Computed values

| compound | space group | system | method | result | experiment |
|---|---|---|---|---|---|
| BaCo2Si | P63/mmc | -1.2% biaxial strain in the (0001) plane | DFT-PBEsol | lattice parameter a 3.978 Å; volumetric mass density 6.194 g/cm3; average distance from each atom to its closest neighbor 2.485 Å; d_min(Co–first shell) 2.309 Å; longest Co–neighbour distance in the first coordination sphere 2.347 Å; out-of-plane strain ε_⊥ for the (0001) orientation 0.453 % | - |
| monoclinic Mo₂Se₃Te₅W₂ | Cm | 4 GPa | r²SCAN+rVV10 | lattice parameter a 27.07 Å; unit-cell parameter b 3.405 Å; cell parameter along the c axis 5.893 Å; volumetric mass density 8.984 g/cm3; average distance from each atom to its closest neighbor 2.598 Å; d_min(Mo–first shell) 2.535 Å | - |
| hexagonal BrGeP | P6₃mc | 2 GPa | r²SCAN+D3(BJ) | lattice parameter a 3.584 Å; cell parameter along the c axis 11.83 Å; volumetric mass density 4.633 g/cm3; average distance from each atom to its closest neighbor 2.499 Å; d_min(P–first shell) 2.327 Å; longest P–neighbour distance in the first coordination sphere 2.327 Å | - |
| trigonal C₂CrMo₂N₂Nb | P3̄m1 | [112̄0] axis strained uniaxially by +3% | DFT-r2SCAN | lattice parameter a 2.875 Å; cell parameter along the c axis 22.29 Å; volumetric mass density 7.949 g/cm3; average distance from each atom to its closest neighbor 2.136 Å; d_min(N–first shell) 2.074 Å; longest N–neighbour distance in the first coordination sphere 2.230 Å | - |
| rhombohedral Sc₆SnTe₁₀ | R3̄m | - | HSE06+D3 | lattice parameter a 4.162 Å; cell parameter along the c axis 103.6 Å; volumetric mass density 5.332 g/cm3; average distance from each atom to its closest neighbor 2.901 Å; d_min(Sn–first shell) 3.108 Å; longest Sn–neighbour distance in the first coordination sphere 3.108 Å | - |
| orthorhombic F₅I | Cmc2₁ | (001) biaxial strain, ε = +2% | HSE06+D3 | lattice parameter a 6.787 Å; unit-cell parameter b 7.313 Å; cell parameter along the c axis 8.446 Å; volumetric mass density 3.516 g/cm3; average distance from each atom to its closest neighbor 1.863 Å; d_min(F–first shell) 1.817 Å | unstrained F5I (C2/c): density 3.75 g/cm³ (273 K) |
| C5H6N2O4 | P-1 | - | HSE06+D3 | lattice parameter a 3.658 Å; unit-cell parameter b 9.775 Å; cell parameter along the c axis 10.18 Å; volumetric mass density 1.627 g/cm3; average distance from each atom to its closest neighbor 1.105 Å; d_min(C–first shell) 1.074 Å | - |
| monoclinic Ge₃Ni₄Si | Pm | - | DFT-r2SCAN | lattice parameter a 5.288 Å; unit-cell parameter b 3.395 Å; cell parameter along the c axis 5.764 Å; volumetric mass density 7.714 g/cm3; average distance from each atom to its closest neighbor 2.310 Å; β angle of the conventional unit cell 90.02 deg | - |